{"formula": "Si", "case": "Cl in an interstitial position (Cl_i), q = +1", "xc": "DFT-r2SCAN", "remark": "rough, as an atom is too loosely held to be harmonic", "k_stretch(Cl–Si) for the 2 nearest Si atoms [eV/Å²]": 8.7, "radial force constant per pair for the 3rd to 4th shortest Cl–Si distances [eV/Å²]": 2.4}